At the SOGGA level, the (10-11) surface of MgNi4P2 (R-3m) (9.7 Å film) shows a density of states within about 0.2 eV of the Fermi level of 0.594 states/eV per atom.
At the HSE06 level, a slab model of the (11-20) surface of Ag$_2$LaCa$_2$Ge$_2$ (about 11 Å thick, orientation given in the ordered crystal's axes, with copper in place of the outermost silver) shows a density of states within about 0.2 eV of the Fermi level of 0.353 states/eV per atom.
According to PBEsol, the (110) surface of MnFe2Ni3 (C2/m) (9.3 Å film) (remark: doubtful) has a density of states within about 0.2 eV of the Fermi level of 1.197 states/eV per atom.
At the PBEsol level, the (110) surface of IrNi4Zn5 (P4/mmm) (8.3 Å film) (remark: doubtful) shows a density of states within about 0.2 eV of the Fermi level of 0.563 states/eV per atom.
At the HSE06 level, a (101)-oriented surface of ZnNb$_4$Si (P4/mcc) (thickness t = 3.9 Å) shows a density of states within about 0.2 eV of the Fermi level of 0.461 states/eV per atom.
At the PBEsol level, the (110) surface of Co2Ni (I4/mmm) (6.9 Å film) shows a density of states within about 0.2 eV of the Fermi level of 1.253 states/eV per atom, a spin polarisation near the Fermi level of -74.09 % and a largest spin moment on one atom of 1.882 μB.
According to AM05, a (110)-oriented surface of Pt$_3$Ba$_2$ (Cmce) (thickness t = 9.7 Å) has a density of states within about 0.2 eV of the Fermi level of 0.399 states/eV per atom.
At the PBEsol level, a (001)-oriented surface of FeB$_4$ (Pnnm) (thickness t = 6.0 Å) shows a density of states within about 0.2 eV of the Fermi level of 0.285 states/eV per atom, a spin polarisation near the Fermi level of -5.13 % and a largest spin moment on one atom of 0.699 μB.
At the MS-B86bl level, an atomically thin sheet of PtHfSe$_3$Te (C2/m) (1-layer) shows a density of states within about 0.2 eV of the Fermi level of 0.200 states/eV per atom.
According to r2SCAN+SOC, a (100)-oriented surface of Pd$_2$YGe$_2$ (I4/mmm) (thickness t = 6.3 Å) has a density of states within about 0.2 eV of the Fermi level of 0.755 states/eV per atom.
At the HSE06 level, the (110) surface of Ti2MnIn (P4/mmm) (4.3 Å film) shows a density of states within about 0.2 eV of the Fermi level of 0.444 states/eV per atom.
At the HSE06 level, a (010)-oriented surface of Ni$_2$Sr$_2$As$_2$N (C2/m) (thickness t = 4.0 Å) shows a density of states within about 0.2 eV of the Fermi level of 0.297 states/eV per atom.